Formula & System & Method & Remark & Result \\
\hline
otherwise bromine-terminated Si(001) 2x1 surface & reaction B2H6(g) → BH3* + BH3(g) (dissociative adsorption) at the two atoms of one dimer (bare Si and bare Si), 2.36 nm² supercell & r²SCAN+rVV10 & the saddle covers only part of the step & B-Si distance at the transition state (a bond that the reaction forms) 2.35 Å; B-B distance at the transition state (a bond that the reaction breaks) 1.80 Å; B-H distance at the transition state (a bond that the reaction breaks, shorter of two) 1.34 Å; B-H distance at the transition state (a bond that the reaction breaks, longer of two) 1.55 Å; lower bound on the transition state's imaginary frequency 245 cm-1 \\
Si0.5Ge0.5(100)-(2×1), with one Cl on each dimer atom & reaction B2H6 → B2H5* + H*, 1.22 nm² cell & r²SCAN+rVV10 & one random arrangement of the alloy & B-Si distance at the transition state (a bond that the reaction forms) 2.27 Å; H-Ge distance at the transition state (a bond that the reaction forms) 2.12 Å; B-H distance at the transition state (a bond that the reaction breaks) 1.38 Å; lower bound on the transition state's imaginary frequency 572 cm-1 \\
adsorbate-free Si(001)-2×1 with one Sn atom on the nearest crystallographically similar top site not bonded to the site & reaction BH3(g) → BH2* + H* (dissociative adsorption) at the two atoms of one dimer (bare Si and bare Si), 2.36 nm² supercell & r²SCAN+rVV10 & - & B-Si distance at the transition state (a bond that the reaction forms) 1.96 Å; H-Si distance at the transition state (a bond that the reaction forms) 1.52 Å; B-H distance at the transition state (a bond that the reaction breaks) 1.96 Å; lower bound on the transition state's imaginary frequency 268 cm-1 \\